First-principles data

| Compound | Symmetry | Method | DOS near EF (about ±0.2 eV) [states/eV per atom] |
|---|---|---|---|
| Ta₃NbP₄ (tantalum niobium phosphide) | No. 47 | GGA-PBE | 0.653 |